Calculated properties

Compound	Symmetry	Theory	Mean distance d_avg of the 6 nearest atoms from the Cd site [angstrom]
monoclinic Cd3S2Se	No. 10	PBEsol	2.736
Mg7CdO8	P2/m	PBE	2.294
monoclinic Cd6S5Se	No. 12	PBE	2.765
monoclinic ordered Cd3SnSe3.5Te0.5	No. 6	PBEsol	2.863
monoclinic ordered CdS0.125Se0.375Te0.5	No. 12	PBEsol	2.898
monoclinic CdSnAl4O8	No. 12	PBEsol	2.261
Cd2SeTe	Cm	r²SCAN	2.964
Cd4SSe2Te	C2/m	PBEsol	2.837
monoclinic Cd3SiGe2N6	No. 12	r²SCAN	2.439
monoclinic Mg5CdO6	No. 12	PBE	2.292
Cd6SSe5	C2/m	PBE	2.855